With DFT (r2SCAN), we obtain for LiNbAs (space group Pnma, No. 62) a volume per atom of 15.2 Å^3/atom. Calculations on ZrO2 (space group Pnma, No. 62) with DFT (r2SCAN) yield a high-frequency dielectric constant ε∞ of 4.69, a lowest zone-centre optical mode frequency of 101 cm-1, a highest Γ-point phonon frequency including LO–TO splitting of 721 cm-1 and a mean polar phonon frequency of 336 cm-1. When ZrO2 (phase not stated) is measured, the electronic permittivity is 4.8 (refractive index squared). Calculations on InOI (space group Pmmn, No. 59) with DFT (r2SCAN) yield a highest hole effective mass in any crystal direction of 43.71 mₑ, an energy separation to the next band at the valence band maximum of 0.17 eV, a minimum energy separation to the next conduction band for states near the CBM of 2.09 eV, a minimum energy spacing between the highest and second-highest valence bands near the band edge of 0.00 eV and a ⟨mh*⟩ parallel to the layers (r²SCAN) of 0.67 mₑ. Calculations on CsNaO (space group P21/c, No. 14) with r²SCAN+rVV10 yield a magnetization M of 0.00 μ_B/atom. Calculations on Zr2Te3I (space group P3m1, No. 156) with PET-MAD, harmonic (on a structure that the potential relaxed and DFT didn't) yield a MLIP-predicted lowest ω_opt(Γ) (< 0 if imaginary) of 17 cm-1, a highest Γ-point phonon frequency without LO-TO splitting (machine-learning potential) of 228 cm-1, a minimum phonon frequency over cell-doubling q-points with a machine-learned interatomic potential (negative values denote imaginary frequencies) of -43 cm-1, a MLIP minimum phonon frequency ω_min (negative if imaginary, otherwise 0) of -53 cm-1 and a phonon ω_max (MLIP) of 228 cm-1. Calculations on KLaSnSe3 (space group Pnma, No. 62) with hybrid DFT (HSE06) yield a volume per atom of 32.2 Å^3/atom. Calculations on YScSe2 (space group R3m, No. 160) with DFT (r2SCAN) yield a volume per atom of 22.3 Å^3/atom. Calculations on Zn7BeSi4O16 (space group P2, No. 3) with DFT (r2SCAN) yield a theoretical band gap of 3.49 eV.